DFT results

ZnScGaO4 [R3m] by r2SCAN shifted to the HSE06 gap → n_∞ 1.92, ε_inf 3.68, real refractive index (589 nm) 1.95, Δn(λ → ∞) 0.031, birefringence (λ = 589 nm) 0.030, V_d 37
orthorhombic Fe2GeO5 [Cmcm] by HSE → theoretical band gap 3.61 eV